[G0W0@ωB97X-D3(BJ)//ωB97X-D3(BJ)] gaseous CuCp(C2Me2), name: (2-butyne)(cyclopentadienyl)copper (remark: not checked against measurements): IE of occupied level 7, numbered from the top with degenerate levels merged = 10.9 eV, IE of occupied level 8, numbered from the top with degenerate levels merged = 11.2 eV, IE of occupied level 9, numbered from the top with degenerate levels merged = 12.3 eV, IE of occupied level 10, numbered from the top with degenerate levels merged = 12.8 eV, IE of occupied level 11, numbered from the top with degenerate levels merged = 13.1 eV, IE of occupied level 12, numbered from the top with degenerate levels merged = 15.0 eV